First-principles data

- ordered Mo0.5W0.5Pt (C2/m, monoclinic): WC (remark: doubtful: it includes the strain energy of another functional's geometry) E_mix (ref. MoPt and WPt, both Pmma) -3.590 meV atom⁻¹